{"formula": "CuCoPu2O8", "sg": "Cmmm", "xc": "r2SCAN+U shifted to the HSE06 gap", "direct absorption at 589 nm [per μm]": 38}